Computed values

Hg$_2$Cu$_2$S$_3$Te (space group #8) | PET-OMAD-S (machine-learned potential) | E$_{form}$ -0.1 eV atom⁻¹
SrH$_2$ (space group #194) | PBEsol | E$_{form}$ -0.6 eV atom⁻¹ [measured: SrH2 (orthorhombic, Pnma): formation enthalpy = -42.2 kcal/mol, or -0.61 eV/atom]
BaSrPbRuO$_6$ (space group #216) | HSE06 (remark: not the ground state) | E$_{form}$ -1.7 eV atom⁻¹
Cu$_2$VCl$_6$ (space group #146) | r²SCAN+D3(BJ) | E$_{form}$ -1.1 eV atom⁻¹
CaYCo$_2$Ga (space group #44) | PBEsol | E$_{form}$ -0.2 eV atom⁻¹
BaSrHf2O6 (space group R3m) | SevenNet-0 (machine-learned potential) | E$_{form}$ -3.4 eV atom⁻¹
ScTiCu (space group #65) | optB88-vdW (remark: doubtful: it includes the strain energy of another functional's geometry) | E$_{form}$ -0.1 eV atom⁻¹
Zr2NiPd (space group Pmc21) | PBEsol | E$_{form}$ -0.6 eV atom⁻¹
Y6ScInN8 (space group P2/m) | MACE-MPA-0 (machine-learned potential) | E$_{form}$ -1.5 eV atom⁻¹
Al5PtNi2 (space group I4/mmm) | RPA@r²SCAN | E$_{form}$ -0.5 eV atom⁻¹
InAlS$_2$ (space group #46) | HSE06 (remark: doubtful: it includes the strain energy of another functional's geometry) | E$_{form}$ -0.9 eV atom⁻¹
InAlB$_2$P$_4$ (space group #121) | PBEsol | E$_{form}$ -0.1 eV atom⁻¹
Li$_2$YAsO$_4$ (space group #10) | LAK (remark: doubtful: it includes the strain energy of another functional's geometry) | E$_{form}$ -2.2 eV atom⁻¹
RbTlIn2Cl4 (space group P2/m) | PET-OMat-S (machine-learned potential) | E$_{form}$ -1.3 eV atom⁻¹
NaNbO2 (space group P-6m2) | RPA@r²SCAN | E$_{form}$ -2.4 eV atom⁻¹
Ti$_2$Pt$_2$Se$_5$Te$_3$ (space group #156) | OFR2 (remark: doubtful: it includes the strain energy of another functional's geometry) | E$_{form}$ -0.7 eV atom⁻¹
SrGeF$_6$ (space group #148) | PBEsol | E$_{form}$ -3.1 eV atom⁻¹
LaBiH$_2$I$_4$ (space group #12) | SOGGA (remark: doubtful: it includes the strain energy of another functional's geometry) | E$_{form}$ -0.9 eV atom⁻¹
TaFeRh$_6$ (space group #123) | HSE06 (remark: doubtful: it includes the strain energy of another functional's geometry) | E$_{form}$ -0.5 eV atom⁻¹
Zr$_3$Pd$_2$Ni$_2$Bi$_2$As$_2$ (space group #6) | PET-OMat-S (machine-learned potential) | E$_{form}$ -0.6 eV atom⁻¹
Nb$_5$Pb (space group #65) | HSE06 | E$_{form}$ 0.0 eV atom⁻¹
CoCu$_2$Ti$_4$ (space group #166) | HSE06 | E$_{form}$ 0.1 eV atom⁻¹
YSc$_2$InN$_4$ (space group #10) | r2SCAN | E$_{form}$ -1.6 eV atom⁻¹
HfCo8 (space group I4/mmm) | MACE-MPA-0 (machine-learned potential) | E$_{form}$ 0.0 eV atom⁻¹